First-principles data

compound & system & functional & remark & principal component of A(¹⁷⁷Hf) with the smallest absolute value [MHz] & intermediate-magnitude principal value of the ¹⁷⁷Hf hyperfine tensor [MHz] & hafnium-177 hyperfine interaction tensor eigenvalue farthest from zero [MHz] \\
\hline
monoclinic hafnium dioxide & (Al_Hf–N_O) defect complex, charge +3, spin 1/2, on the O site with 3 Hf at a mean 2.08 Å, about C1 symmetry, nucleus: Hf with 7 O at 2.05 to 2.29 Å, 3.21 Å from the atom with the most spin & HSE06 & the isotropic part lacks core polarization & 24.3 & 24.6 & 33.3 \\